First-principles data

NbAsSe5 (space group P21/m, monoclinic) / r2SCAN+rVV10 / centre-to-centre layer separation in the crystal 8.28 Å / shortest distance between atoms in adjacent layers 3.27 Å
Pt(NO3)2 (space group P21/c, monoclinic) / r2SCAN+rVV10 / centre-to-centre layer separation in the crystal 4.50 Å / shortest distance between atoms in adjacent layers 2.74 Å
SiP2 (space group Pnma, orthorhombic) / r2SCAN+rVV10 / centre-to-centre layer separation in the crystal 7.07 Å / shortest distance between atoms in adjacent layers 3.70 Å
AgCuBr2 (space group Cm) / r2SCAN+rVV10 / centre-to-centre layer separation in the crystal 6.87 Å / shortest distance between atoms in adjacent layers 3.74 Å